Calculated properties

1. monoclinic hafnium oxide, Va_O, O sublattice position coordinated by 3 Hf atoms, mean separation 2.08 Å, total spin magnetization 0 μB (charge state +2), 1 μB (charge state +1): r2SCAN (remark: such values missed their lab check) relaxation energy (charge +2, from the geometry of charge +1) 1.19 eV, Huang Rhys factor (charge +2, from the geometry of charge +1) 41, effective phonon energy (charge +2, along the +2/+1 configuration coordinate) 24 meV, relaxation energy (charge +1, from the geometry of charge +2) 1.18 eV, Huang Rhys factor (charge +1, from the geometry of charge +2) 40, effective phonon energy (charge +1, along the +2/+1 configuration coordinate) 25 meV